DFT (r2SCAN) predicts that YRh2B2C(101) (I4/mmm) (outermost layer half a layer of Y, subsurface Rh) has a surface energy of 2.04 J/m2.

DFT (r2SCAN) predicts that BiRhS(110) (P2_13) (outermost layer S, subsurface Rh, from the bulk band edges) has an ionization energy of 4.99 eV.

r2SCAN with HSE06 band edges gives a Li_{Cd} center in ordered Cd0.5Zn0.5S (Pna2_1) (at the allowed chemical potentials that minimize its formation energy) a formation energy with Fermi level in mid gap of 0.12 eV.

DFT (r2SCAN) predicts that nickel disilicide(201) (Cmce) (outermost layer Si, subsurface Ni2Si2) has an outer atoms move out from slab middle (Si) of -0.14 Å.